Simulation summary

PET-OMAD-S+D3(BJ) (machine-learned potential) gives Si2STe3 in Cm a maximum phonon frequency at Γ (simulation cell) of 502.2 cm⁻¹. DFT-LDA gives ZrTa3Ge2 in I4mm (remark: doubtful: it includes the strain energy of another functional's geometry) a heat of formation of -0.48 eV atom⁻¹. HSE06 hybrid DFT gives barium fluorozirconate (BaZrF6) in Fm-3m (at the lattice parameters of SrZrF6) a calculated bandgap of 9.32 eV. HSEsol predicts that Ti4Zn in I4/mmm (under biaxial strain of +1.2% in the (100) plane) has a V/N of 16.5 A^3/atom.